First-principles data

1. GaTi4ZrHfCsSi9Te2 (Pmm2, No. 25): r²SCAN+rVV10 elongation of the Wulff shape 1.01, flatness of the crystal's equilibrium form 4.63, Wulff area fraction of the main facet family 71 %, weighted surface energy of the Wulff shape 0.65 J m-2, formation energy of a 5 nm nanoparticle -0.542 eV/atom, sphericity Ψ of the equilibrium particle shape 0.62
2. Ca3NiP2 (Pnma): r²SCAN+rVV10 elongation of the Wulff shape 1.22, flatness of the crystal's equilibrium form 1.11, Wulff area fraction of the main facet family 52 %, weighted surface energy of the Wulff shape 0.88 J m-2, formation energy of a 5 nm nanoparticle -0.927 eV/atom, sphericity Ψ of the equilibrium particle shape 0.90
3. PbAu2Ca6Cs2Sb3 (I4mm, No. 107): r²SCAN+rVV10 elongation of the Wulff shape 1, flatness of the crystal's equilibrium form 3.28, Wulff area fraction of the main facet family 59 %, weighted surface energy of the Wulff shape 0.38 J m-2, formation energy of a 5 nm nanoparticle -0.787 eV/atom, sphericity Ψ of the equilibrium particle shape 0.74
4. Ag6TeO8 (R-3, No. 148): r2SCAN meta-GGA elongation of the Wulff shape 1, flatness of the crystal's equilibrium form 1.26, Wulff area fraction of the main facet family 41 %, weighted surface energy of the Wulff shape 0.55 J m-2, formation energy of a 5 nm nanoparticle -0.317 eV/atom, sphericity Ψ of the equilibrium particle shape 0.93
5. Ti9C2O4 (P-3c1, No. 165): r2SCAN meta-GGA elongation of the Wulff shape 1.09, flatness of the crystal's equilibrium form 1, Wulff area fraction of the main facet family 41 %, weighted surface energy of the Wulff shape 2.04 J m-2, formation energy of a 5 nm nanoparticle -1.629 eV/atom, sphericity Ψ of the equilibrium particle shape 0.96
6. Sn2SrP2 (R-3m, No. 166): r²SCAN+rVV10 elongation of the Wulff shape 1, flatness of the crystal's equilibrium form 1.53, Wulff area fraction of the main facet family 49 %, weighted surface energy of the Wulff shape 0.44 J m-2, formation energy of a 5 nm nanoparticle -0.520 eV/atom, sphericity Ψ of the equilibrium particle shape 0.84
7. TlZr7Hf3C9Sb (P-6m2, No. 187): r2SCAN meta-GGA elongation of the Wulff shape 1, flatness of the crystal's equilibrium form 10.59, Wulff area fraction of the main facet family 84 %, weighted surface energy of the Wulff shape 0.65 J m-2, sphericity Ψ of the equilibrium particle shape 0.43
8. Ti3CsO6 (C2/m, No. 12): r2SCAN meta-GGA elongation of the Wulff shape 1.48, flatness of the crystal's equilibrium form 2.2, Wulff area fraction of the main facet family 40 %, weighted surface energy of the Wulff shape 0.51 J m-2, formation energy of a 5 nm nanoparticle -3.051 eV/atom, sphericity Ψ of the equilibrium particle shape 0.78